Computed values

* D03 Ta3W in Fm-3m, at 300 K: r²SCAN frequency at which the normalised accumulated lattice thermal conductivity reaches 50% 112 cm^-1, frequency at which the normalised accumulated lattice thermal conductivity reaches 90% 151 cm^-1
* CaLa2Se4 in #10, temperature: 300 K: r²SCAN+rVV10 frequency at which the normalised accumulated lattice thermal conductivity reaches 50% 46 cm^-1, frequency at which the normalised accumulated lattice thermal conductivity reaches 90% 110 cm^-1